When tetragonal HfIrGe₂ (P4/nmm) is calculated with HSE06, the calculated bandgap energy is 0.0 eV. When AgCdInSe3 (Cm) is calculated with HSE06, the calculated bandgap energy is 0.7 eV.